Simulation summary

PBEsol run on Sc2SbS (P-6m2) finished: electronic DOS in a window of about ±0.2 eV centered on the Fermi energy = 0.524 states/eV per atom, Fermi velocity averaged over the Fermi surface = 3.893 10⁵ m/s, G_H = 47.14 GPa, Hill-averaged Young's modulus = 118.6 GPa, C11 = 117.2 GPa, C12 = 43.35 GPa
PBEsol run on cubic Ti4C3N (Pm-3m, No. 221) finished: electronic DOS in a window of about ±0.2 eV centered on the Fermi energy = 0.222 states/eV per atom, G_H = 207.7 GPa, Hill-averaged Young's modulus = 499.0 GPa, C11 = 585.8 GPa, C12 = 124.3 GPa, C44 = 193.7 GPa
PBEsol run on NbCoGa2 (P4/mmm), -1% uniaxial strain along [100] finished: electronic DOS in a window of about ±0.2 eV centered on the Fermi energy = 0.528 states/eV per atom, Fermi velocity averaged over the Fermi surface = 3.963 10⁵ m/s, spin polarization near E_F = 17.82 %, highest spin moment of any atom = 0.338 μB, ΔE vs. the undeformed cell = 0.757 meV/atom, uniaxial stress (+ tensile, − compressive) = -1.704 GPa
HSE06 run on cubic YLaInSn (F-43m, No. 216), in the CaLaInSn lattice finished: electronic DOS in a window of about ±0.2 eV centered on the Fermi energy = 0.632 states/eV per atom, Fermi velocity averaged over the Fermi surface = 5.276 10⁵ m/s
rev-vdW-DF2 run on La2AgSn (Fm-3m) finished: electronic DOS in a window of about ±0.2 eV centered on the Fermi energy = 0.885 states/eV per atom, Fermi velocity averaged over the Fermi surface = 2.455 10⁵ m/s
r2SCAN+SOC run on trigonal Mg2Pd3Sn (P-3m1, No. 164) finished: electronic DOS in a window of about ±0.2 eV centered on the Fermi energy = 0.332 states/eV per atom
r2SCAN+SOC run on tetragonal Ga3Al2N2Sb3 (I-4m2, No. 119) finished: electronic DOS in a window of about ±0.2 eV centered on the Fermi energy = 0.272 states/eV per atom
BEEF-vdW run on tetragonal MgLuY (I4mm, No. 107) (remark: doubtful: the average over energy may be far from the value at the Fermi level itself, and can even change the other way) finished: electronic DOS in a window of about ±0.2 eV centered on the Fermi energy = 1.581 states/eV per atom
r2SCAN run on cubic Y3SiC (Pm-3m, No. 221), in the Sc3SiC lattice finished: electronic DOS in a window of about ±0.2 eV centered on the Fermi energy = 0.306 states/eV per atom
r2SCAN run on CaMgSi2Al (I-4m2), on the lattice of CaMgGa2Al finished: electronic DOS in a window of about ±0.2 eV centered on the Fermi energy = 0.348 states/eV per atom, isotropically averaged Drude plasma energy = 4.841 eV, free-carrier plasma energy in the ab plane = 3.650 eV, Drude ħω_p (c-axis component) = 6.607 eV, (ρλ)_avg over directions = 15.67 10⁻¹⁶ Ω m², resistivity–mean free path product in the basal plane = 25.37 10⁻¹⁶ Ω m²
PBEsol run on orthorhombic CuP (Cmcm, No. 63) (remark: doubtful) finished: electronic DOS in a window of about ±0.2 eV centered on the Fermi energy = 0.390 states/eV per atom, Fermi velocity averaged over the Fermi surface = 6.935 10⁵ m/s
HSE06 run on orthorhombic OsN2 (Pnnm, No. 58) finished: electronic DOS in a window of about ±0.2 eV centered on the Fermi energy = 0.131 states/eV per atom